compound; space group; system; method; remark; result
the reaction SiF4* → SiF3* + F* on W(110); -; -; RPBE//rev-vdW-DF2; not checked against measurements; ΔE_rxn (species adsorbed separately) -0.38 eV
Ge dangling bond back-bonded to three O atoms near the GeO2/Ge(001) interface; -; 3.7 Å into the amorphous GeO2 from interface 2, total charge 0, reaction: Ge-H + H′2 → Ge-H′ + HH′; r²SCAN; "one path at one site in one model; not checked against measurements"; "energy of the reaction's starting structure, taking the isolated uncharged passivated site plus H2 in vacuum as zero -0.05 eV; TS energy vs. isolated neutral passivated site + H2(g) 3.11 eV"
α-PbO2-type TiO2 co-doped with 1 Lu on Ti sites and 1 F on O sites in 8 formula units; -; lowest arrangement found, stress-free, space group P1; r²SCAN+rVV10; "not checked against measurements; the α-PbO2-type cell's phonons weren't tested"; "average bond length at the Ti sites 1.935 Å; effective co-ordination number of titanium 5.4; average bond length at the Lu sites 2.138 Å; effective co-ordination number of lutetium 5.9"
the gas-phase reaction CdBr2 → CdBr + Br; -; -; PBE0-D3(BJ); -; "Cd-Br bond length to the leaving ligand in the reactant 2.394 Å; total Mayer-Wiberg bond order to the leaving ligand 0.54; relaxed force constant (1/compliance constant) of the scissile bond 199 N/m; Bader fragment charge of the leaving ligand before dissociation -0.48 e; vertical electronic dissociation energy (unrelaxed fragments) 350 kJ mol⁻¹"
amorphous In-Zn oxide (In:Zn = 2:1); -; "In atom (with a share of the trapped electrons; neighbours O at 2.14, 2.23 and 2.45 Å; H at 1.97 Å; nearest metal In at 3.24 Å; 1.52 Å from the defect) at an O vacancy holding one H (charge -1; as H on metal; the missing O was bonded to 3 In; nearest metals In at 1.5 Å, In at 2.1 Å, In at 2.4 Å, Zn at 2.4 Å and In at 3.6 Å)"; LAK ΔSCF on r²SCAN geometries; "not checked against measurements; a learned potential made the glass; it may ionize in a larger cell; metals trap two of the electrons, and in HSE06 such forms are almost never as stable as charge +1; includes a lasting rearrangement of the glass; without the cell's charged background, about 0.2 eV higher per unit of positive charge"; ΔBE(In 3d) relative to the In mean in the defect-free film -0.30 eV
TiSi2(001) (Strukturbericht C54, clean surface); -; "F atom (bonded to C; F-C 1.35 Å; one of 3 alike) of intact adsorbed hexafluoroacetylacetone (enol), coverage 0.64 per nm²"; RPBE ΔSCF on r²SCAN+rVV10 geometries; "its lab check passed, but had no case like this; the thin slab distorts; the surface is metastable, as it has a lower form"; Fermi-referenced F 1s XPS binding energy calibrated to a single measured peak 687.97 eV
Σ3 (11-1)/(-1-15)[1-10] asymmetric tilt boundary in a diamond-cubic C bicrystal; -; -; RPA; "not checked against measurements; a coarse k-mesh; a lower structure may exist; the boundary was relaxed in a higher electronic state"; specific grain boundary energy 3.615 J/m^2
unsupported (111) nanosheet comprising 5 cationic layers of c-HfO2 (Fm-3m); -; bare, held to its symmetry; one-shot HSE06 on r²SCAN+rVV10 orbitals and geometries; not checked against measurements; energy of the parent bulk crystal relative to the bulk monoclinic (P21/c) phase 238.1 meV per cation
α-cristobalite SiO2(101) with 4.9 single silanols per nm²; -; "N atom (in C3H10N, which has no bond to the surface; bonded to 2 H and 2 C; donating 2 H bonds to O) of reacted HNEtMe (turned into C3H10N (with H from the slab, with no bond to the surface)), coverage 0.61 per nm²"; PBEsol ΔSCF on r²SCAN+rVV10 geometries; "not checked against measurements; other products may be lower"; core-level N 1s binding-energy shift (relative to N bonded to H and 2 C in gaseous HNEtMe) 2.10 eV
amorphous ZrO2/amorphous Al2O3 heterostructure; -; "O atom (bonded to 3 Zr at 2.05 to 2.17 Å; 2.3 Å from the defect's centre; 0.8 Å into the amorphous ZrO2 from the interface) at interstitial H (charge -1; 0.1 Å into the amorphous Al2O3 from the interface) in a stack"; HSE06; one small model of the interface; IAO partial charge on O in the ground state -0.75 e
LiCu2Si; #225; r2SCAN structure; PBEsol + Boltzmann transport with a constant mean free path; not checked against measurements; "orbital MR (B ⊥ I, Bλ = 100 T nm, three-axis average) 0.61 %; orbital MR (B ⊥ I, Bλ = 1000 T nm, three-axis average) 18 %; longitudinal orbital magnetoresistance Δρ/ρ at Bℓ = 100 T nm, averaged over three axes 0.33 %; longitudinal orbital magnetoresistance Δρ/ρ at Bℓ = 1000 T nm, averaged over three axes 13 %"
amorphous In-Ga-Zn-O (In:Ga:Zn = 3:1:2); -; O atom (bonded to 2 In and 2 Zn at 2.01 to 2.31 Å), defect-free, quenched sample 6; r²SCAN with semicore states; "such values missed their lab check; a learned potential made the glass"; C_Q (e²qQ/h) of ¹⁷O -2.50 MHz
N vacancy near the interface of Si3N4 on the polar faces of GaN; -; 3.9 Å into the GaN from interface 1, the Ga face, (0001), of GaN against Si3N4, total charge +2, reaction: H in the N vacancy → the vacancy + H on a nearby anion; HISS; "one path at one site in one model; a higher saddle may be missing; not checked against measurements"; energy barrier from the initial state to the transition state 2.56 eV
reaction Ru(EtCp)2* → Ru(cyclo[C(CH2CH2)CHCHCHCH])(EtCp)* + H* on Ru(10-11); -; -; harmonic transition-state theory on r²SCAN+rVV10//rev-vdW-DF2; the same calculation in rev-vdW-DF2 missed its lab check on barriers; "decadic logarithm of the forward rate coefficient in s⁻¹ at 200 °C 5.5; decadic logarithm of the forward rate coefficient in s⁻¹ at 300 °C 6.7; decadic logarithm of the forward rate coefficient in s⁻¹ at 400 °C 7.5; log10 of the backward rate constant in site⁻¹ s⁻¹ at 300 °C and unit coverages -17.9; log₁₀ of the surface reaction probability per collision from the gas phase at 300 °C 0.0"
Ni/Si-terminated NiSi(111) with adsorbed PH3; -; -; rev-vdW-DF2; -; "adsorption-induced change in zero-point energy 0.1 eV; net charge of the adsorbed species by Bader analysis 0.15 e; work function shift on adsorption at 1 adsorbate per 1.16 nm² -0.60 eV; harmonic ν_max of the adsorbate 2326 cm^-1"
amorphous In-Ga-Zn-O (In:Ga:Zn = 5:1:3); -; "O atom (bonded to 4 In; 2.56 Å from the defect) at an O vacancy (charge 0; the missing O was bonded to 2 In and 2 Zn; nearest metals In at 1.4 Å, Zn at 1.8 Å, Zn at 2.6 Å, In at 2.6 Å and Zn at 3.1 Å)"; r²SCAN; "not checked against measurements; a learned potential made the glass; with the core hole its sign may differ"; "initial-state ΔBE(O 1s) vs. the O mean in the defect-free film -0.06 eV; initial-state oxygen 1s core-electron binding energy minus that of the same atom without the defect 0.13 eV"
Au diffusion in the Σ9 symmetric tilt grain boundary of fcc Cu with (221) boundary plane and [1-10] tilt axis; -; -; r²SCAN; "this method missed its lab check; may depend on the cell's width"; "activation energy for diffusion along [1-10] (including any defect formation energy) 0.95 eV; activation energy difference relative to bulk diffusion, along the easiest direction -0.85 eV; ΔQ + E_seg for the direction of lowest activation energy, with ΔQ = Q_gb − Q_bulk -1.08 eV"
CH4 adsorbed on hydroxylated β-Ga2O3(010), with 5.8 terminal OH and 5.8 bridging OH per nm²; -; coverage 0.73 per nm², intact; r²SCAN+rVV10; -; "energy cost of deforming the surface to its adsorbed geometry 0.00 eV; adsorbate strain energy (distortion/interaction analysis) 0.00 eV; interaction energy between the distorted adsorbate and distorted surface -0.25 eV; nonlocal dispersion component of E_ads -0.13 eV; zero-point energy change upon adsorption (ΔZPE) 0.04 eV; highest-frequency harmonic mode of the adsorbate 3137 cm^-1"
the gas-phase reaction NbI4 → NbI3 + I; -; -; ωB97M(2)//PBE0-D3(BJ); not checked against measurements; reaction enthalpy for bond cleavage at 298 K 279.0 kJ mol⁻¹
loss of one H atom from adsorbed CH3OH to the N/Ti-terminated TiN(100) surface, leaving CH2OH* and H*; -; -; harmonic transition-state theory on rev-vdW-DF2; this method missed its lab check on barriers; "decadic logarithm of the forward rate coefficient in s⁻¹ at 200 °C -3.0; decadic logarithm of the forward rate coefficient in s⁻¹ at 300 °C -0.4; decadic logarithm of the forward rate coefficient in s⁻¹ at 400 °C 1.4; log10 of the backward rate constant in site⁻¹ s⁻¹ at 300 °C and unit coverages 7.7; log₁₀ of the surface reaction probability per collision from the gas phase at 300 °C -10.8"
Zr(CH3NCH2)(N(CH3)2)3 adsorbed on Si-terminated ZrSi2(021) (axes c < a < b); -; -; rev-vdW-DF2; -; "net charge of the adsorbed species by Bader analysis -1.25 e; work function shift on adsorption at 1 adsorbate per 1.53 nm² -1.41 eV; harmonic ν_max of the adsorbate 3010 cm^-1"
InGaZnO4; P2/m; vacancy of O next to a vacancy of Zn, with its cations ordered, in its lowest form at each charge; DD-r²SCAN; not checked against measurements; "defect relaxation volume in charge state +2 at E_F = E_VBM 2.4 Å3; relaxation volume (charge state +2, electron reservoir at the CBM) 9.8 Å3; dE_f/dε_∥ ((001) biaxial strain, tension positive, charge state +2, E_F = E_VBM) -42 meV/%; formation energy strain slope, uniaxial tension ∥ [100], q = +2, E_F − E_VBM = 0 -83 meV/%"
RhCl(CO)2* → Rh(CO)2* + Cl* on Rh(111) precovered with 6.0 NH/nm²; -; 1.01 nm² cell; r²SCAN+rVV10//rev-vdW-DF2; "the same calculation in rev-vdW-DF2 missed its lab check on clean surfaces' barriers; the layer rearranges into a higher form than its reference, and a lower one may exist; the barrier may be too high, as the path starts above the reactants' lowest state; the saddle has no imaginary mode on a rigid slab; the slab's lower magnetic state isn't used"; forward barrier E_a,fwd, referenced to the adsorbed reactant 0.74 eV
amorphous oxide of In and Ga in the atomic ratio 2:1; -; "O atom (bonded to 5 In; 2.99 Å from the defect) at interstitial H (charge +1; as a hydroxyl; nearest metals In at 2.4 Å, In at 2.6 Å, In at 2.7 Å, In at 2.7 Å and Ga at 2.9 Å)"; LAK on r²SCAN geometries; "such values missed their lab check; a learned potential made the glass"; C_Q (e²qQ/h) of ¹⁷O -2.02 MHz
Ni in place of one Si atom in the top plane of the Ru/Si-terminated CsCl-type RuSi(110) surface; -; -; RPBE on rescaled rev-vdW-DF2 geometries; the same calculation in rev-vdW-DF2 missed its lab check on pure metals; "substitution energy relative to bulk Si and ferromagnetic bulk Ni 1.53 eV; solute segregation energy (zero at the corresponding site 4.2 Å deep, negative where this site is more stable) 0.16 eV"
[Ta(C3H6NO3)(OH)4] in aqueous solution; -; "octahedral, singlet, ligand bound by 1 alcohol O and 1 carboxyl O, protonated at amine N; ligand, in any protonation state: L-serinate"; B3LYP-D4/C-PCM with no outer waters; -; "bond length from Ta to the ligand's alcohol O 1.947 Å; Ta–O(carboxyl) bond length 2.184 Å; d_min(Ta–OH) 1.946 Å; largest Ta–O(hydroxido) bond distance 2.048 Å"
splitting of surface-bound CH3OH into surface-bound CH3O and H on the molybdenum (110) surface already carrying 2.3 cyclopentadienyl ligands per square nanometer; -; 1.75 nm² cell; RPBE//rev-vdW-DF2; the barrier may be too high, as the path starts above the reactants' lowest state; E_TS − E(separately adsorbed products) 1.70 eV
the reaction Rh(Me-amd)(CO)* → Rh(Me-amd)* + CO* on Al/Rh-terminated RhAl(110); -; Me-amd: N,N'-dimethylacetamidinate; RPBE//rev-vdW-DF2; -; forward barrier E_a,fwd, referenced to the adsorbed reactant 0.83 eV
OSG network (SiCOH) of composition Si30C10O55H30 with a third as many CH3 groups as silicon atoms; -; reaction Si-CH3 + HF → Si-F + CH4 of one molecule with one Si-CH3 bond, at one 1.84 Å bond picked for a low transition state, with the attacked Si bonded to 3 O and 1 C, and the leaving C to 3 H and 1 Si at angles of 110°, 111° and 112° to the bond; PBE0-D3(BJ) on r²SCAN+rVV10 geometries; "barely checked against measurements; the glass is a bond-switching model; probably about 0.2 eV too low, to judge by coupled cluster on molecules"; "barrier height ΔE‡ relative to the infinitely separated molecule and glass 1.38 eV; activation energy E_a from the lowest-energy pre-reaction state at the bond 1.73 eV"
InP; -; S_{P}, charge +1, no free-carrier scattering, 1e20 defects/cm³; PBEsol (partly with r²SCAN force constants) + T-matrix and Boltzmann transport; "the same calculation in r2SCAN missed its lab check on dopants that give free carriers; the defect's scattering is probably a little low"; "avg. phonon-defect scattering rate (ΔIFC only, f = 0.5 THz) 0.0036 ns⁻¹; avg. phonon-defect scattering rate (ΔIFC only, f = 1 THz) 0.15 ns⁻¹; avg. phonon-defect scattering rate (ΔIFC only, f = 1.5 THz) 3.4 ns⁻¹; avg. phonon-defect scattering rate (ΔIFC only, f = 2 THz) 12 ns⁻¹; avg. phonon-defect scattering rate (ΔIFC only, f = 3 THz) 2.6 ns⁻¹"
gas-phase dissociative electron attachment e⁻ + C5F10O → i-C3F7⁻ + CF3CO; -; parent molecule: perfluoro(3-methyl-2-butanone); PBE0-D3(BJ)//ωB97X-D3(BJ); not checked against measurements; 0 K thermochemical threshold energy 0.74 eV
slab model of the tetragonal Hf0.5Zr0.5O2 (101) surface (P42/nmc, free-standing, 5 cation layers); -; indexed on a 3.6 × 3.6 × 5.2 Å cell, Hf and Zr in alternate planes, with 1 NH3 taken up on each face per 45 Å² cell; r²SCAN+rVV10; "not checked against measurements; it may have no barrier to the lower form; sensitive to the arrangement of H; only metastable"; "avg. cation Bader charge, cation layer no. 1 from higher-vacuum-level surface 2.64 e; avg. cation Bader charge, cation layer no. 2 from higher-vacuum-level surface 2.68 e; avg. cation Bader charge, cation layer no. 3 from higher-vacuum-level surface 2.68 e; avg. cation Bader charge, cation layer no. 4 from higher-vacuum-level surface 2.68 e; avg. cation Bader charge, cation layer no. 5 from higher-vacuum-level surface 2.65 e"